Computed values

1. Cs2Sc5MgIr8Ge2 (space group I4/mmm): r²SCAN+rVV10 density ρ 10.22 g/cc, cohesive energy per atom 5.88 eV atom⁻¹, density of states at the Fermi energy 0.439 per eV per atom
2. CuInSe<sub>2</sub> (copper indium selenide) (space group P3m1, No. 156): r²SCAN+rVV10 density ρ 6.35 g/cc, E<sub>hull</sub> (compound itself excluded from the hull) 92 meV atom⁻¹, cohesive energy per atom 3.49 eV atom⁻¹, density of states at the Fermi energy 0.06 per eV per atom; vs observed: CuInSe2 (I-42d): cohesive energy 3.239 eV per atom (heat of atomization); CuInSe2 (chalcopyrite, I-42d): density 5.77 g/cm³
3. Ba<sub>2</sub>ZrSi<sub>2</sub> (barium zirconium silicide) (space group Ibam, No. 72): r²SCAN+rVV10 density ρ 4.14 g/cc, cohesive energy per atom 4.48 eV atom⁻¹, density of states at the Fermi energy 0.063 per eV per atom
4. K<sub>2</sub>Ba<sub>9</sub>Sn<sub>3</sub>O<sub>4</sub> (potassium barium tin oxide) (space group Cmmm, No. 65): r²SCAN+rVV10 density ρ 5.15 g/cc, E<sub>hull</sub> (compound itself excluded from the hull) 38 meV atom⁻¹, cohesive energy per atom 4.04 eV atom⁻¹, density of states at the Fermi energy 0.04 per eV per atom
5. inverse spinel MgIn<sub>2</sub>O<sub>4</sub> (space group Imma, No. 74): r2SCAN meta-GGA density ρ 6.02 g/cc, E<sub>hull</sub> (compound itself excluded from the hull) 33 meV atom⁻¹, cohesive energy per atom 4.69 eV atom⁻¹
6. HfTiO4 (space group C2/c): r2SCAN meta-GGA density ρ 6.31 g/cc, E<sub>hull</sub> (compound itself excluded from the hull) 31 meV atom⁻¹, cohesive energy per atom 7.27 eV atom⁻¹; vs observed: HfTiO4 (Pbcn): density 7.21 g/cm³
7. MoCrAl<sub>3</sub>Si (molybdenum chromium aluminum silicide) (space group P4mm, No. 99): r2SCAN meta-GGA density ρ 4.86 g/cc, E<sub>hull</sub> (compound itself excluded from the hull) 127 meV atom⁻¹, cohesive energy per atom 4.30 eV atom⁻¹, density of states at the Fermi energy 0.46 per eV per atom
8. ordered SrHf<sub>0.5</sub>Zr<sub>0.5</sub>S<sub>3</sub> (space group P2<sub>1</sub>/c, No. 14): r2SCAN meta-GGA density ρ 4.50 g/cc, E<sub>hull</sub> (compound itself excluded from the hull) 6 meV atom⁻¹, cohesive energy per atom 5.43 eV atom⁻¹
9. NiPd2Si6 (space group P-3m1): r2SCAN meta-GGA density ρ 5.41 g/cc, E<sub>hull</sub> (compound itself excluded from the hull) 153 meV atom⁻¹, cohesive energy per atom 4.73 eV atom⁻¹, density of states at the Fermi energy 0.29 per eV per atom
10. V<sub>3</sub>GaC (vanadium gallium carbide) (space group Cmcm, No. 63): r2SCAN meta-GGA density ρ 6.49 g/cc, E<sub>hull</sub> (compound itself excluded from the hull) 15 meV atom⁻¹, cohesive energy per atom 5.38 eV atom⁻¹, density of states at the Fermi energy 0.54 per eV per atom
11. Cs<sub>2</sub>WO(O<sub>2</sub>)F<sub>4</sub> (space group Cc, No. 9): r²SCAN+rVV10 density ρ 5.43 g/cc, E<sub>hull</sub> (compound itself excluded from the hull) 67 meV atom⁻¹, cohesive energy per atom 4.80 eV atom⁻¹
12. LiAlTe2 (space group P-4m2): r²SCAN+rVV10 density ρ 4.09 g/cc, cohesive energy per atom 3.39 eV atom⁻¹